DFT results

compound & space group & case & method & remark & result \\
\hline
a-InZnO (In:Zn = 1:2) & - & O atom (neighbours Zn at 1.93 Å (which has 4 O), Zn at 1.98 Å (4 O), Zn at 2.05 Å (4 O), In at 2.23 Å (6 O)), melt-quench model no. 4, without defects, 1 eV smearing, energy calibration from the experimental ZnO peak position & r²SCAN with a full core hole & not checked against measurements; a learned potential made the glass & X-ray absorption cross-section σ at O K-edge peak 1 of 2 1.07 Mb; cross section at the 2nd of 2 maxima in the O K-edge NEXAFS 0.50 Mb \\
ZrO$_{2}$:Ba (Pca2₁, 6.25% cation-site substitution, 3.12% of O sites vacant for charge balance) & - & +2% biaxially strained (111) film, disorder represented by a single Zr$_{30}$Ba$_{2}$O$_{62}$ SQS, concerted polarization flip via Pbcm as the oxygens pass between cations from one side of their plane to the other & LDA & the same calculation in r2SCAN+rVV10 missed its lab check; the polar phase is strongly distorted; real films switch at far lower fields & forward intrinsic coercive field (maximum-slope estimate from the switching path) 15.2 MV/cm; E$_{c}$ (intrinsic, max. path slope, backward) 14.4 MV/cm \\
sapphire (Al$_{2}$O$_{3}$) & - & point defect Sc$_\text{Al}$, charge -1, spin 1/2, about C1 symmetry, nucleus: Al with 6 O at 1.84 to 2.00 Å, 2.85 Å from the atom with the most spin & HSE06 & - & e²qQ/h of ²⁷Al 2.43 MHz; electric field gradient asymmetry parameter 0.59; net spin within the atom's Voronoi cell 0.002 electrons; s-orbital spin population in the atom's PAW sphere 0.001 electrons; d-projected spin magnetization within the atom's PAW sphere 0.001 electrons \\
cleavage of the Si–Br bond in Si(SiH$_{3}$)$_{3}$–Br (a cluster model of halogen-etched silicon) by HF in aqueous solution & - & 1 extra explicit H2O, etchant concentration 1 mol/L, stepwise via adduct & PBE0-D3(BJ)/SMD//B3LYP-D4 & this method missed its lab check; no saddle was found, so a constrained structure stands in for it; in ωB97M-V/SMD it lies below a neighboring minimum, so is no barrier from that side & ΔG‡(TS2) with respect to the separated reactants for Si–Br bond scission at 25 °C 37.5 kJ/mol \\
monoclinic As$_{2}$Se$_{3}$ & C2/m, no. 12 & point defect Pd$_\text{i}$, dopant-favourable growth limit, μ_Pd − μ_Pd(elemental) = -0.9 eV & r²SCAN+rVV10 with HSE06 band edges & a lower state may be missing; the defect may not keep this charge in a larger cell; not checked against measurements & formation energy (charge +3, Fermi level at VBM) 0.79 eV \\
a-InZnO (In:Zn = 1:3) & - & O atom (bonded to 2 In and 1 Zn; 3.50 Å from the defect) at an O vacancy (charge +2; the missing O was bonded to 3 In and 1 Zn; nearest metals In at 2.0 Å, Zn at 2.3 Å, In at 2.4 Å, In at 2.7 Å and In at 3.5 Å) & HSE06 on r²SCAN geometries & such values missed their lab check; a learned potential made the glass; includes a lasting rearrangement of the glass & nuclear quadrupole coupling constant C_Q of ¹⁷O 4.79 MHz \\
Ge & - & Bi$_\text{Ge}$-V$_\text{Ge}$ complex, at the measured lattice, charge 0, spin 1/2, about Cs symmetry, nucleus: Ge with 4 Ge at 2.45 to 2.46 Å, 4.18 Å from the atom with the most spin, mean of 2 alike & r²SCAN on HSE06 geometries & probably depends on the cell's size; sensitive to the k-mesh & net spin within the atom's Voronoi cell 0.029 electrons \\
AlI3 adsorbed on Al-terminated Al3Ti(110) precovered with 3.6 N(CH3)2 per nm² & - & 1.4 nm² cell & rev-vdW-DF2 & this method missed its lab check on clean surfaces; the layer rearranges into a higher form than its reference, and a lower one may exist; an adsorbed state may be short-lived; it may split as it lands & E$_{ads}$ − E$_{ads}$(clean surface), positive if weaker 0.97 eV \\
a-InZnO (In:Zn = 2:1) & - & O atom (bonded to 3 In and 1 Zn at 2.08 to 2.36 Å), defect-free, melt-quenched sample 5 & HSE06 on r²SCAN geometries & such values missed their lab check; a learned potential made the glass & nuclear quadrupole coupling constant C_Q of ¹⁷O 3.43 MHz \\
[NbO(C$_{3}$H$_{2}$O$_{4}$)(C$_{3}$H$_{3}$O$_{4}$)(H$_{2}$O)$_{2}$](aq) & - & distorted pentagonal bipyramidal, singlet, ligand bound by 4 carboxyl O, protonated at carboxyl O; ligand, in any protonation state: malonate & ωB97M-V/SMD//B3LYP-D4 with no outer waters & - & HOMO energy level (E$_{HOMO}$) -10.385 eV; lowest unoccupied molecular orbital (LUMO) energy (state may be diffuse) 0.438 eV; Gibbs energy of solvation in a continuum solvent -204.5 kJ/mol; molecular electric dipole moment 20.80 D \\
bilayer of H-MoSeTe (Te-Mo-Se from the bottom) on H-MoSeTe (Se-Mo-Te from the bottom) in AbA AbA stacking & - & stacking order: bottom → top, anions: uppercase & rev-vdW-DF2 & not checked against measurements; sensitive to the choice of valence shells & total energy minus that of the AbA BcB stacking sequence 75.82 meV per unit cell; vertical distance between the nearest atomic planes of adjacent layers 4.180 Å \\
shorted capacitor of monoclinic (P21/c) Hf0.5Zr0.5O2 (001) between Ni(001) electrodes & - & 8 cation planes thick, ordered alloy, clamped to the polar phase's lattice, twofold axis a along the polar phase's long axis, fcc Ni strained to fit the film, abrupt single-domain model & r²SCAN+rVV10 & not checked against measurements & OOP electric field magnitude in the film 0.0 MV/cm \\
Zr on Mo's site beside O on S's site in free-standing monolayer 2H-MoS2 & - & - & r²SCAN+rVV10 & such values missed their lab check & (0/+1) charge transition level above the VBM -0.26 eV; donor ionization energy (0/+1) 2.02 eV; absolute (+1/0) transition level (vacuum level = 0) -6.42 eV; acceptor ionization energy (-1/0) 0.78 eV; (-1/0) charge transition level below the CBM 0.99 eV; absolute (0/-1) transition level (vacuum level = 0) -5.38 eV \\
borophosphosilicate glass with three B and two P to 14 Si (modelled as Si28B6P4O75) & - & reaction Si-O + HCl → Si-Cl + H-O of one molecule with one Si-O bond, lowest found in a search over such bonds & r²SCAN+rVV10 & barely checked against measurements; the glass is a bond-switching model; probably about 0.2 eV too low, to judge by coupled cluster on molecules; a higher saddle may lie on the way & saddle-point energy (isolated molecule + pristine glass taken as zero) 0.74 eV \\
cubic intermetallic PtAl$_{2}$ & Fm$\bar{3}$m, no. 225 & vacancy-mediated osmium diffusion, substituting for Al, as a complex with a vacant Al site & PBEsol on r²SCAN geometries & not checked against measurements & binding energy of the solute–vacancy pair (positive values mean binding) 0.88 eV \\
aluminum nitride AlN & - & point defect N$_\text{i}$, net magnetization 2 μB (q = +1), 1 μB (q = 0) & HISS & such values missed their lab check & emission FWHM at 0 K for electron capture in charge state +1 0.56 eV; emission FWHM at 0 K for hole capture in charge state 0 0.68 eV \\